{"formula": "Cr3Se2S2", "sg": "C2/m, No. 12", "xc": "r²SCAN", "μ_0M [T]": 0.90, "DOS spin polarization at E_F [%]": 100}
{"formula": "Nb2MoTe4Se2", "sg": "R3m, No. 160", "xc": "r²SCAN+rVV10", "μ_0M [T]": 0.001, "DOS spin polarization at E_F [%]": 0.0}
{"formula": "CsAuUS3", "sg": "Cmcm, No. 63", "xc": "r²SCAN+rVV10", "μ_0M [T]": 0.14}
{"formula": "Rb3BiU3Se8", "sg": "R-3m", "xc": "r²SCAN+rVV10", "μ_0M [T]": 0.19, "DOS spin polarization at E_F [%]": 100}
{"formula": "ScTi2", "sg": "P-62m", "xc": "r²SCAN", "μ_0M [T]": 0.003, "DOS spin polarization at E_F [%]": -22}
{"formula": "ZrFe4Sn", "sg": "F-43m, No. 216", "xc": "r²SCAN", "μ_0M [T]": 1.26, "DOS spin polarization at E_F [%]": -39}
{"formula": "V2WBr12", "sg": "C2/m, No. 12", "xc": "r²SCAN+U+rVV10", "μ_0M [T]": 0.11}
{"formula": "La6RuBi2", "sg": "P-62m, No. 189", "xc": "r²SCAN+rVV10", "μ_0M [T]": 0.10, "DOS spin polarization at E_F [%]": -14}
{"formula": "Sc2ZrAl3", "sg": "Imma", "xc": "r²SCAN", "μ_0M [T]": 0.083, "DOS spin polarization at E_F [%]": 28}
{"formula": "Ag2MnTeO6", "sg": "R3, No. 146", "xc": "r²SCAN+U", "μ_0M [T]": 0.27}
{"formula": "Cs2InNpBr6", "sg": "Pmmn", "xc": "r²SCAN+U", "μ_0M [T]": 0.10}
{"formula": "Cu(HSO4)2", "sg": "P2_1/c, No. 14", "xc": "r²SCAN", "μ_0M [T]": 0.078}
{"formula": "Ca2ZnRuO6", "sg": "C2/m, No. 12", "xc": "r²SCAN", "μ_0M [T]": 0.20, "DOS spin polarization at E_F [%]": 100}
{"formula": "CeNiSb2", "sg": "P2_1/m, No. 11", "xc": "r²SCAN", "μ_0M [T]": 0.003, "DOS spin polarization at E_F [%]": 0.0}
{"formula": "MnPd7", "sg": "Cmmm, No. 65", "xc": "r²SCAN", "μ_0M [T]": 0.64, "DOS spin polarization at E_F [%]": -58}
{"formula": "KCo3Fe(PO4)3", "sg": "Pnnm", "xc": "r²SCAN+U", "μ_0M [T]": 0.33}
{"formula": "Mn2Co4Zn3", "sg": "P-3m1, No. 164", "xc": "r²SCAN", "μ_0M [T]": 1.29, "DOS spin polarization at E_F [%]": -50}
{"formula": "RbTiSn2Cl8", "sg": "P-1, No. 2", "xc": "r²SCAN+U+rVV10", "μ_0M [T]": 0.035}
{"formula": "Ni5Ir4Ga4", "sg": "I4/m, No. 87", "xc": "r²SCAN", "μ_0M [T]": 0.15, "DOS spin polarization at E_F [%]": -38}
{"formula": "Mn3(PO4)2", "sg": "P2_1/c, No. 14", "xc": "r²SCAN+U", "μ_0M [T]": 0.37}
{"formula": "CsRbNbCl6", "sg": "P-31c, No. 163", "xc": "r²SCAN+rVV10", "μ_0M [T]": 0.037}
{"formula": "Sr3Mn2FeO9", "sg": "P-3m1, No. 164", "xc": "r²SCAN+U", "μ_0M [T]": 0.81, "DOS spin polarization at E_F [%]": -89}
{"formula": "La5Au2C2", "sg": "Pbam", "xc": "r²SCAN", "μ_0M [T]": 0.040, "DOS spin polarization at E_F [%]": 1}
{"formula": "NbNiRuZn", "sg": "F-43m, No. 216", "xc": "r²SCAN", "μ_0M [T]": 0.15, "DOS spin polarization at E_F [%]": 12}